First-principles data

According to r²SCAN, Au2 Ba1 Ca1 In2 in No. 164 has an ε″ (interband, 0.5 eV) of 31, an ε″ (interband, 0.75 eV) of 20, an ε″ (interband, 1 eV) of 15, an ε″ (interband, 1.25 eV) of 20, an ε″ (interband, 1.5 eV) of 26 and an ε″ (interband, 2 eV) of 17.
According to r²SCAN, Ge1 Ir1 V6 in No. 200 has a reflectance at a wavelength of 450 nm of 63 %, a reflectance at a wavelength of 550 nm of 65 %, a reflectance at a wavelength of 633 nm of 65 % and a reflectance at a wavelength of 650 nm of 65 %.
At the r2SCAN+rVV10 level, Rb2Ac2USe6 in C2/m shows a mean atoms-in-molecules (AIM) basin volume for Rb of 30.2 Å3, a mean atoms-in-molecules (AIM) basin volume for Ac of 26.2 Å3, a mean atoms-in-molecules (AIM) basin volume for U of 21.3 Å3 and a mean atoms-in-molecules (AIM) basin volume for Se of 42.3 Å3.
According to r²SCAN, La4 Rh3 in No. 220 has a ħω_p of 2.38 eV, a r.m.s. Fermi speed of 2.54 ×10⁵ m/s and a resistivity–mean free path product (ρλ) of 25.2 ×10⁻¹⁶ Ω m².
According to r²SCAN, Cr1 F1 Sb2 in No. 139 has a spectral width of the hyperbolic regime of 0.00 eV and an average interband ε₂ between 800 and 2500 nm of 38.
According to r²SCAN, Nb3V3B4 in Amm2 has an optical absorption per unit volume of a small spherical particle in water between 400 and 700 nm of 12 μm²/μm³ and an optical absorption per unit volume of a small spherical particle in water between 700 and 1350 nm of 4.4 μm²/μm³.
According to r2SCAN+rVV10, K1 Rb2 S4 Sb1 in No. 121 has a hole effective mass m_h* in the (001) plane of 2.4 mₑ and a hole mass parallel to the c-axis of 2.0 mₑ.
At the r²SCAN level, Ca1 La2 O6 Sn1 in No. 148 shows a nearest-neighbour bond length d(Sn–O) of 2.07 Å, a nearest-neighbour bond length d(Ca–O) of 2.30 Å and a nearest-neighbour bond length d(La–O) of 2.36 Å.